Simulation summary

## CdSe(110) [F-43m]/SiC(110) [F-43m] heterojunction
r2SCAN+rVV10 with HSE06 band edges results
VBO (CdSe − SiC): 0.0539 eV
CBO (CdSe − SiC): -0.780 eV

## Na₃OCl(100) [Pm-3m]/Ca₄P₂O(001) [I4/mmm] heterojunction
r2SCAN+rVV10 with HSE06 band edges results
VBO (Na₃OCl − Ca₄P₂O): -1.84 eV
CBO (Na₃OCl − Ca₄P₂O): -0.211 eV

## P63mc AlN(10-10) on I4/mmm Rb2HgO2(101)
r2SCAN+rVV10 with HSE06 band edges results
VBO (AlN − Rb₂HgO₂): -0.301 eV
CBO (AlN − Rb₂HgO₂): 1.95 eV

## ZnSe(100) [F-43m]/BaO(100) [Fm-3m] heterojunction
r2SCAN+rVV10 with HSE06 band edges results
VBO (ZnSe − BaO): 0.890 eV
CBO (ZnSe − BaO): 0.00461 eV